DFT results

| Crystal | Space group | Functional | Remark | Result |
|---|---|---|---|---|
| tetragonal barium molybdenum nitride (Ba2MoN2) | I4/m | r²SCAN | the magnetic order is undecided | max. atomic moment 0.08 μ_B; net magnetization 0.05 T; magnitude of the spin polarisation of the Fermi-level density of states 23 % |
| luzonite-type In0.25Ga0.75P | - | r²SCAN | - | E_form -0.46 eV per atom |